Simulation summary

SnGeSi2O8 (Imm2) | SevenNet-l3i5 (machine-learned potential) (remark: doubtful: the cell and its end members may not have kept one structure) | mixing energy relative to SnSiO4 and GeSiO4 in the I41md structure 25.09 meV per atom